compound	symmetry	functional	remark	ΔH_mix relative to AlN (P63mc) and BN (P63mc) [meV per atom]
Al3BN4	Cm	PET-OMAD-S (machine-learned potential)	doubtful: the cell and its end members may not have kept one structure	230.1